rev-vdW-DF2 predicts that splitting of SiI$_2$CH$_2$CHCH$_2$* into CH$_2$CHCH$_2$* + SiI$_2$* on the mixed cobalt/silicon-terminated CoSi(100) surface (remark: close to its periodic image, so may depend on the cell's size) has a C-Si distance in the transition state (breaking bond) of 2.50 Å, a magnitude of the transition state's imaginary frequency (rigid slab) of 144 cm-1, a net Bader charge on the adsorbate in the transition state of -0.45 e and a zero-point correction to the forward barrier of -0.03 eV. harmonic transition-state theory on r²SCAN+rVV10//rev-vdW-DF2 gives the reaction TiBr4* → TiBr3* + Br* on Si-terminated C54-TiSi2(111) precovered with 8.8 Br per nm² (supercell area of 1.36 nm²) (remark: the same calculation in rev-vdW-DF2 missed its lab check on clean surfaces' barriers; the layer has a lower arrangement that the search missed; the barrier may be too high, as the path starts above the reactants' lowest state; the surface itself rearranges; the layer rearranges into a higher form than its reference, and a lower one may exist; the search may have missed a lower arrangement of the layer; may include a further rebuilding of the surface; the layer is metastable; DFT didn't follow the whole path; may be too fast, as any rise to the separated fragments isn't counted) a log10 of the reaction probability per collision from the gas (300 °C, if the layer doesn't block it) of -25.5. LC-ωPBE-D3(BJ)/SMD//B3LYP-D4 gives the aqueous cleavage of the Si-O bond of Si(OH)3-OSi(OH)3 (a cluster model of SiO2) by HF2⁻ (6 further explicit waters, etchant at 1 mol/L, associative path) (remark: this method missed its lab check) a Gibbs energy barrier at 25 °C (largest rise from the reactants or any minimum reached first) of 48.4 kJ/mol and a log10 of the Eyring rate per bond in s⁻¹ (25 °C, 1 mol/L of etchant) of 4.3. transition-state theory on PBEsol with r²SCAN+rVV10's prefactor predicts that an isolated Ru adatom on Cu(111) under 3% biaxial tensile strain (remark: not checked against measurements; only a scale, as the barrier is under 3 kT) has a rate per path of hopping in the easiest direction (25 °C) of 1e+12 s⁻¹, a rate per path of hopping in the easiest direction (100 °C) of 1.2e+12 s⁻¹, a rate per path of hopping in the easiest direction (250 °C) of 1.3e+12 s⁻¹ and a rate per path of hopping in the easiest direction (400 °C) of 1.4e+12 s⁻¹. r²SCAN+rVV10 gives trimethyl(pyrrolidino)silane adsorbed on bare Ru(0001) (intact molecule, surface coverage 0.99 nm^-2) a net Bader charge on the adsorbate of 0.02 e and a work function change on adsorption of -1.73 eV. r²SCAN + a Boltzmann size-effect model gives hexagonal Au$_5$Sr (P6/mmm) ((0001)-oriented single crystal, current direction [11$\bar{2}$0], completely diffuse boundary scattering at the surfaces) (remark: not checked against measurements; its bulk resistivity comes from a calculation that missed its lab check) a square-wire resistivity at 295 K (5 nm wide) of 54.1 μΩ cm, a square-wire resistivity at 295 K (10 nm wide) of 38.8 μΩ cm and a square-wire resistivity at 295 K (20 nm wide) of 30.7 μΩ cm. r2SCAN predicts that one added water molecule (whole or as two hydroxyls) in amorphous In-Ga oxide (In:Ga = 2:1) (at a site beside a void where it rests at charge 0 as a whole molecule, with O bonded to In at 2.39 Å) (remark: a learned potential made the glass; not checked against measurements, and a related check on crystals missed; one site in one model) has an energy as two hydroxyls less that as the whole molecule of 0.03 eV. ωB97M-V/C-PCM//B3LYP-D4 predicts that the aqueous cleavage of the Si-N bond of Si(NH2)3-N(SiH3)2 (a cluster model of silicon nitride) by acid hydrolysis with H3O⁺ (3 further explicit waters, etchant at 1 mol/L, associative path) (remark: this method missed its lab check) has a Gibbs energy of the reactant complex relative to the separated reactants (25 °C) of -23.0 kJ/mol, a Gibbs energy of the first transition state relative to the separated reactants (Si-O forms, 25 °C) of -6.7 kJ/mol, a Gibbs energy of the first intermediate relative to the separated reactants (adduct, 25 °C) of -21.7 kJ/mol, a Gibbs energy of the second transition state relative to the separated reactants (3 H transfers, 25 °C) of 7.8 kJ/mol, a Gibbs energy of the second intermediate relative to the separated reactants (adduct, 25 °C) of -78.0 kJ/mol and a Gibbs energy of the third transition state relative to the separated reactants (Si-O forms and 2 H transfers, 25 °C) of -8.3 kJ/mol. RPBE on r²SCAN geometries gives Si migration by the vacancy mechanism in NbN (P-6m2) (on Nb's site, paired with a vacancy of Nb) (remark: not checked against measurements) a solute-vacancy binding energy (positive if they attract) of 1.15 eV. HSE06 on r²SCAN+rVV10 geometries predicts that HfO$_2$, polar orthorhombic Pca21 structure, O sublattice 1.56% vacant with no charge compensation ((111) film at 0% biaxial strain, Hf32O63 cell, uniform polarization reversal with the polar and spacer layers swapping roles) (remark: not checked against measurements; may be too low, as this method's own top may lie elsewhere; another path to the same state is lower) has a switching barrier of 63.0 meV per formula unit. RPBE ΔSCF on r²SCAN+rVV10 geometries predicts that a surface Ru atom (bonded to 6 Al and 4 Ru, and to O and C of the adsorbate; 0.1 Å above the adsorbate-free surface's top heavy atom; one of 3 alike) beside intact adsorbed tricarbonyl(1,3-cyclohexadiene)ruthenium on bare RuAl(110) surface (at a coverage of 1.00/nm²) (remark: its lab check passed, but had no case like this) has a core-level Ru 3d5/2 binding-energy shift (relative to the substrate's own line) of 0.26 eV. r²SCAN-D4//ωB97X-D3(BJ) predicts that the gas-phase dissociative electron attachment e⁻ + GeMe2(vinyl) → GeMe(vinyl) + CH3⁻ (remark: not checked against measurements) has a thermochemical threshold energy at 0 K of 2.14 eV. scalar-relativistic MP2 predicts that a single gas-phase pair of neutral Tc and Bi atoms (pair energy minus the sum of the isolated-atom energies, lowest state found) (remark: not checked against measurements; lacks spin-orbit coupling, which matters here) has an interaction energy (1.2 Å apart) of 132.6 eV, an interaction energy (1.3 Å apart) of 87.36 eV, an interaction energy (1.4 Å apart) of 57.14 eV, an interaction energy (1.5 Å apart) of 38.33 eV, an interaction energy (1.8 Å apart) of 9.169 eV and an interaction energy (2 Å apart) of 1.595 eV. r2SCAN gives W migration by the interstitial mechanism in HfO2 (Pca21) (path: the lowest for long-range travel along one line, charge +2) (remark: not checked against measurements) a lowest principal value of the saddle's elastic dipole less the ground state's orientation average (positive if it expands the crystal) of -25.4 eV, a middle principal value of the saddle's elastic dipole less the ground state's orientation average (positive if it expands the crystal) of 5.3 eV and a highest principal value of the saddle's elastic dipole less the ground state's orientation average (positive if it expands the crystal) of 8.3 eV. r2SCAN predicts that F$_\text{O}$ in alpha-Al$_2$O$_3$ (R$\bar{3}$c) (charge state -1) (remark: such values missed their lab check) has an initial-state O 1s binding-energy shift from the perfect crystal (one atom 2.8 Å from the defect's centre, the lower in value of 2 sorts there) of -0.24 eV, an initial-state O 1s binding-energy shift from the perfect crystal (one atom 2.8 Å from the defect's centre, the higher in value of 2 sorts there) of -0.16 eV, an initial-state O 1s binding-energy shift from the perfect crystal (one atom 3.2 Å from the defect's centre) of -0.77 eV and an initial-state O 1s binding-energy shift from the perfect crystal (one atom 3.8 Å from the defect's centre) of -1.00 eV. r²SCAN-D4/SMD//B3LYP-D4 predicts that the aqueous-phase scission of the Si-C linkage by HF in the SiF$_3$-CH$_3$ cluster representing a low-κ SiCOH dielectric (plus 6 explicit H2O, etchant conc. 1 M, proceeding associatively) (remark: this method missed its lab check) has a Gibbs energy of the product complex relative to the separated reactants (25 °C) of -87.7 kJ/mol. r2SCAN predicts that a single Rh vacancy on Al-terminated RhAl(111) (CsCl type) (bulk-truncated surface, most stable termination) (remark: not checked against measurements; this ideal face wouldn't be stable in equilibrium) has an effective formation energy (against the bulk, stoichiometric crystal at 300 °C) of 0.47 eV. r²SCAN+rVV10 gives the reaction C4H12NSi* + NH3 → C4H14N2Si + H* at a full inhibitor layer of bis(dimethylamino)dimethylsilane (bound by SiMe2(NMe2)2 + H* → SiC4H12N* + C2H7N; 0.7 per nm²) on methylated amorphous SiO2 (a model of SiOCH), with 2.8 Si-CH3 and 1.4 OH per nm² (1.45 nm² cell) (remark: one patch of a glass that a learned potential made; the slab may have a lower form) a Si-N distance at the transition state (a bond that the reaction forms) of 1.92 Å, a H-O distance at the transition state (a bond that the reaction forms) of 1.80 Å, a N-H distance at the transition state (a bond that the reaction breaks) of 1.03 Å, a Si-O distance at the transition state (a bond that the reaction breaks) of 2.34 Å, a lower bound on the transition state's imaginary frequency of 129 cm-1 and a zero-point correction to the transition-state energy (relative to the separated reactants) of 0.15 eV. RPBE//r²SCAN+rVV10 gives the etch step COF2(g) → COF (on 1 Ga and 1 O) + F (on 2 Zn) (COF2 breaking its C-F bond) on bare amorphous InGaZnO4 (1.16 nm² cell) (remark: not checked against measurements; a higher saddle may lie on the way; one patch of a glass that a learned potential made; the path starts from an adduct; the saddle covers only a later part of the step; the saddle covers only part of the step) a reverse barrier of 1.08 eV. HSE06+rVV10 on r²SCAN+rVV10 geometries predicts that one Cr atom on free-standing monolayer h-BN with a single N vacancy (where it lands from above, in a periodic sheet of 71 atoms) has a highest filled level relative to the vacuum (on the atom's side) of -4.30 eV and a lowest empty level relative to the vacuum (on the atom's side) of -2.31 eV. r²SCAN-D4//ωB97X-D3(BJ) gives the gas-phase ion-pair formation e⁻ + NiMe → Ni⁺ + CH3⁻ + e⁻ (remark: not checked against measurements; the double hybrid and the other functionals disagree) a thermochemical threshold energy at 0 K of 10.82 eV. B2GP-PLYP-D3(BJ)//ωB97X-D3(BJ) predicts that the gas-phase dissociative ionization e⁻ + CH3I → CH3⁺ + I + 2 e⁻ (remark: this method's mean absolute error is over its lab check's limit) has a thermochemical threshold energy at 0 K of 12.05 eV. LDA predicts that polar orthorhombic (Pca21) ZrO2 with Be on 3.12% of the cation sites and compensating vacancies on 1.56% of the O sites (stress-free, one quasi-random Zr31BeO63 cell, single domain, axis 1 the long one and 3 along the polarization as counted from fluorite) (remark: not checked against measurements) has an elastic constant C44 of 77 GPa, an elastic constant C55 of 68 GPa and an elastic constant C66 of 115 GPa. PBEsol predicts that the Σ83 (992)[1-10] symmetric tilt grain boundary in bcc W (remark: the same calculation in r2SCAN missed its lab check) has a grain boundary energy of 2.356 J/m².